zinc-blende MgSe (space group F-43m), -1.2% biaxial strain in the (111) plane; PBEsol+D3(BJ); theoretical minimum direct band gap: 2.660 eV; vs lab value: unstrained MgSe (zinc blende, F-43m): band gap 4.05 eV (300 K)
Ba3LaC4 (space group I4/mmm); MACE-MPA-0 (machine-learned potential) (remark: doubtful: it relaxed to a cell whose proportions differ from the given one's by over 8%); elastic stiffness c44: 17.86 GPa; Poisson's ratio νH in the Hill approximation: 0.317; longitudinal wave speed cL in a polycrystal: 3.672 km s⁻¹; transverse wave speed cT in a polycrystalline solid: 1.902 km s⁻¹; Debye temperature from elastic wave velocities: 216.2 K
α-CF4 (space group C2/c), at 4 GPa; HSE06+BSE; binding energy of the lowest Q = 0 exciton: 3.380 eV; excitation energy of the lowest-lying bright excitonic state: 10.15 eV; real part of the complex refractive index at 589 nm with excitonic effects: 1.402
trigonal CaAg2S2 (space group P-3m1); DFT (PBEsol); average volume per atom: 19.8 Å^3/atom
trigonal NbWMo (space group P3m1); MS-PBEl; electronic density of states near the Fermi level (within about 0.2 eV): 0.480 states/eV per atom; average vF: 7.735 10⁵ m/s
Pt5Cd (space group C2/m); MACE-MPA-0 (machine-learned potential); ΔEf: -0.12 eV per atom
monoclinic WMoTeS2Se (space group Pm); r²SCAN+rVV10; ΔEf: -0.72 eV per atom
monoclinic Ca4Si2Se7S (space group Pm); DFT (PBEsol); harmonic mean of the directional hole effective masses: 0.888 m0; Hill shear modulus: 19.30 GPa; Young's modulus (Voigt–Reuss–Hill average): 49.55 GPa; highest Γ-point phonon frequency of the simulation cell: 473.6 cm-1; enthalpy of mixing ΔH_mix from the Ama2 end members Ca2SiS4 and Ca2SiSe4: -6.77 meV atom⁻¹; Poisson's ratio νH in the Hill approximation: 0.284